Computed values

r²SCAN+U run on Na2CrF4 (sodium chromium fluoride) (P2_1/c) finished: isochoric specific heat at 298 K = 0.884 J/(g K)